Calculated properties

a-In-Zn-O (cation ratio In:Zn = 1:5), Zn atom (bonded to 4 O at 1.93 to 2.06 Å), defect-free quenched configuration #1; LAK on r²SCAN geometries (remark: such values missed their lab check; a learned potential made the glass); ⁶⁷Zn quadrupolar coupling constant C_Q: 8.2 MHz
InGaZnO4 (amorphous, quench rate = 3 K/ps), Zn atom (bonded to 5 O at 1.97 to 2.34 Å), defect-free quenched configuration #7; r²SCAN with semicore states (remark: such values missed their lab check; a learned potential made the glass); ⁶⁷Zn quadrupolar coupling constant C_Q: 8.1 MHz